| compound | case | functional | remark | result |
|---|---|---|---|---|
| Pd ad-cluster of 6 atoms on Rh(111) | lowest flat-lying form | PBEsol | - | shortest Pd-Pd distance within the cluster 2.68 Å; shortest distance to a surface Rh atom 2.60 Å; net Bader charge on the cluster -0.34 e; net Hirshfeld spin moment on the cluster 0.0 μB; adhesion energy against the free cluster frozen in this shape (positive if bound) 14.71 eV |
| 2-atom Pd cluster adsorbed on H-passivated Si(100)-2×1, one H bonded to every dimer atom | lowest form found, including any reaction with the surface | r2SCAN+rVV10 | an atom lies within the surface; it reacts with the surface, and a lower structure may well be missing | shortest Pd-Pd distance within the cluster 2.97 Å; shortest distance to a surface Si atom 2.33 Å; net Bader charge on the cluster -0.99 e; net Hirshfeld spin moment on the cluster 0.0 μB; adhesion energy against the free cluster frozen in this shape (positive if bound) 7.08 eV |
| Pd_4/TiO2(110) (rutile, clean surface) | lowest flat-lying form | r2SCAN+rVV10 | depends on the slab's thickness | shortest Pd-Pd distance within the cluster 2.48 Å; shortest distance to a surface O atom 2.18 Å; net Bader charge on the cluster 0.53 e; net Hirshfeld spin moment on the cluster 0.0 μB; adhesion energy against the free cluster frozen in this shape (positive if bound) 4.80 eV |